Simulation summary

An In atom (bonded to 5 O; 3.39 Å from the defect) at an O vacancy holding one H (charge -1; as H on metal; the missing O was bonded to 3 Ga; nearest metals Ga at 1.9 Å, Ga at 2.4 Å, Ga at 2.5 Å, Ga at 2.7 Å and Zn at 3.4 Å) in non-crystalline InGaZnO4 formed by cooling at 3 kelvin per picosecond was studied in HSE06 on r2SCAN geometries (remark: such values missed their lab check, which had only other elements; a learned potential made the glass; it may ionize in a larger cell; metals trap two of the electrons, and in HSE06 such forms are almost never as stable as charge +1), where its ¹¹⁵In quadrupole coupling C_Q (eQV_zz/h) equals -382 MHz.